First-principles data

DFT-PBEsol run on Ni7In3 (space group C2/m), (100) surface, 19.5 Å film finished: mean density of states in a window of roughly ±0.2 eV centred on EF = 0.973 states/eV per atom
DFT-HSE06 run on hafnium titanium nitride (Hf₂TiN₂) (space group C2/m, monoclinic), (001)-oriented surface, 11.3 Å slab finished: mean density of states in a window of roughly ±0.2 eV centred on EF = 0.386 states/eV per atom
r2SCAN+D3(BJ)-ATM run on Sc-Rh-Pt-In compound ScRhPtIn (space group I4̄m2, tetragonal), (100)-oriented surface, 10.7 Å slab finished: mean density of states in a window of roughly ±0.2 eV centred on EF = 0.411 states/eV per atom
DFT-PBEsol run on Sc-Ni-Cu compound Sc₄NiCu₃ (space group P4/mmm, tetragonal), (110)-oriented surface, 4.5 Å slab finished: mean density of states in a window of roughly ±0.2 eV centred on EF = 1.024 states/eV per atom
SOGGA run on Ca-Cu-Al compound CaCu₂Al (space group R3̄m, rhombohedral), (112̄0)-oriented surface, 12.6 Å slab finished: mean density of states in a window of roughly ±0.2 eV centred on EF = 0.580 states/eV per atom
DFT-r2SCAN run on Pd2B (space group Pnnm), (001) surface, 6.2 Å film (remark: doubtful) finished: mean density of states in a window of roughly ±0.2 eV centred on EF = 0.414 states/eV per atom
HSE12 run on Fe-Co compound FeCo₅ (space group P4/mmm, tetragonal), (110)-oriented surface, 10.4 Å slab (remark: doubtful: the run may have ended in a false, metastable or unconverged electronic or spin state) finished: mean density of states in a window of roughly ±0.2 eV centred on EF = 0.168 states/eV per atom, near-EF spin polarization = 14.03 %
DFT (LDA) run on Cr1 S6 Sb2 (space group C2/m, monoclinic), two-dimensional (2D) nanosheet, number of layers: 2 finished: mean density of states in a window of roughly ±0.2 eV centred on EF = 0.334 states/eV per atom, near-EF spin polarization = -38.92 %, highest spin moment of any atom = 2.456 Bohr magnetons
DFT-HSE06 run on Y2ScAu2 (space group P4/mbm) finished: mean density of states in a window of roughly ±0.2 eV centred on EF = 1.116 states/eV per atom
PBEsol+SOC run on NpPd2Ge2 (space group I4/mmm) finished: mean density of states in a window of roughly ±0.2 eV centred on EF = 1.546 states/eV per atom, highest spin moment of any atom = 3.256 Bohr magnetons, maximum on-site orbital magnetic moment (absolute value) = 3.378 Bohr magnetons
mBEEF run on titanium telluride (TiTe₂) (space group R3̄m, rhombohedral) finished: mean density of states in a window of roughly ±0.2 eV centred on EF = 0.401 states/eV per atom, mean Fermi velocity ⟨vF⟩ = 4.186 10⁵ m/s
DFT-PBEsol run on zirconium iron aluminum silicide (Zr₃FeAl₃Si₂) (space group P6̄2m, hexagonal), (101̄0)-oriented surface, 17.1 Å slab finished: mean density of states in a window of roughly ±0.2 eV centred on EF = 0.571 states/eV per atom
DFT (LDA) run on ordered NbW₀.₅Mo₀.₅, film, in (110) orientation,, t ≈ 9 Å, outermost Mo atoms replaced with Ta finished: mean density of states in a window of roughly ±0.2 eV centred on EF = 0.895 states/eV per atom
MS1 run on Ba-Ir-Cu compound BaIrCu (space group C2/m, monoclinic), (100)-oriented surface, 21.2 Å slab finished: mean density of states in a window of roughly ±0.2 eV centred on EF = 0.377 states/eV per atom
DFT-PBEsol run on Rh-Pd compound Rh₂Pd (space group I4/mmm, tetragonal), (100)-oriented surface, 5.4 Å slab finished: mean density of states in a window of roughly ±0.2 eV centred on EF = 2.076 states/eV per atom
MGGAC run on Sc-Au-Zn-Al compound ScAuZnAl (space group F4̄3m, cubic), (110)-oriented surface, 6.8 Å slab finished: mean density of states in a window of roughly ±0.2 eV centred on EF = 0.509 states/eV per atom
DFT (LDA) run on (112̄0) In1 S2 Te1 surface (space group R3̄m, rhombohedral), 7.5 Å slab (remark: doubtful: the k-mesh, or the interpolation on it, may be too coarse) finished: mean density of states in a window of roughly ±0.2 eV centred on EF = 0.320 states/eV per atom
DFT-PBEsol run on La-Ag-Al compound La₈Ag₂Al (space group C2/m, monoclinic), (010)-oriented surface, 7.7 Å slab (remark: doubtful: the cells may differ in a second way, such as a distortion that only some of them made, so their differences needn't come from the stated change) finished: mean density of states in a window of roughly ±0.2 eV centred on EF = 1.440 states/eV per atom
WC run on Ca2LaGa6 (space group P6/mmm), (10-10) surface, 19.1 Å film finished: mean density of states in a window of roughly ±0.2 eV centred on EF = 0.705 states/eV per atom
DFT-PBEsol run on uranium ruthenium boride (URuB₄) (space group Cmmm, orthorhombic), (010)-oriented surface, 14.0 Å slab finished: mean density of states in a window of roughly ±0.2 eV centred on EF = 1.012 states/eV per atom
DFT-r2SCAN run on Ca-Pd compound Ca₂Pd₃ (space group P4/mbm, tetragonal), (100)-oriented surface, 3.5 Å slab finished: mean density of states in a window of roughly ±0.2 eV centred on EF = 0.455 states/eV per atom
r2SCAN+SOC run on Sr-Cu-Ga-Al compound SrCuGa₂Al (space group I4̄m2, tetragonal), (100)-oriented surface, 8.4 Å slab finished: mean density of states in a window of roughly ±0.2 eV centred on EF = 0.484 states/eV per atom
DFT-HSE06 run on cerium carbide (CeC₂), film, in (110) orientation,, t ≈ 10 Å, outermost Ce atoms replaced with Ca finished: mean density of states in a window of roughly ±0.2 eV centred on EF = 0.092 states/eV per atom, near-EF spin polarization = -1.65 %, highest spin moment of any atom = 0.885 Bohr magnetons
vdW-DF-cx run on NbWPd2Si2 (space group P21/m), (010) surface, 3.7 Å film finished: mean density of states in a window of roughly ±0.2 eV centred on EF = 0.716 states/eV per atom
DFT-PBEsol run on Mg-Hf-In compound MgHf₂In₃ (space group P4/mmm, tetragonal), (110)-oriented surface, 6.6 Å slab (remark: doubtful) finished: mean density of states in a window of roughly ±0.2 eV centred on EF = 0.759 states/eV per atom
DFT (LDA) run on Co-Ni compound Co₃Ni (space group Pm3̄m, cubic), (111)-oriented surface, 8.0 Å slab finished: mean density of states in a window of roughly ±0.2 eV centred on EF = 1.110 states/eV per atom, highest spin moment of any atom = 1.650 Bohr magnetons
N12-SX run on RhPd (space group P3m1) finished: mean density of states in a window of roughly ±0.2 eV centred on EF = 0.991 states/eV per atom, mean Fermi velocity ⟨vF⟩ = 4.816 10⁵ m/s
BEEF-vdW run on (112̄0) ε-W₂C surface, 10.4 Å slab finished: mean density of states in a window of roughly ±0.2 eV centred on EF = 0.629 states/eV per atom
HISS+SOC run on Mg-Ir-Zn compound MgIrZn, film, in (110) orientation,, t ≈ 9 Å, outermost Mg atoms replaced with Al finished: mean density of states in a window of roughly ±0.2 eV centred on EF = 0.338 states/eV per atom
DFT-PBEsol run on Sr-Au-Bi compound SrAuBi (space group P6̄m2, hexagonal), (112̄0)-oriented surface, 9.5 Å slab finished: mean density of states in a window of roughly ±0.2 eV centred on EF = 0.423 states/eV per atom
v2-sregTM run on Y3Pd2Al (space group P4/mmm) finished: mean density of states in a window of roughly ±0.2 eV centred on EF = 0.627 states/eV per atom
DFT-r2SCAN run on Ru-Pt compound RuPt (space group P6̄m2, hexagonal) finished: mean density of states in a window of roughly ±0.2 eV centred on EF = 1.327 states/eV per atom, mean Fermi velocity ⟨vF⟩ = 3.700 10⁵ m/s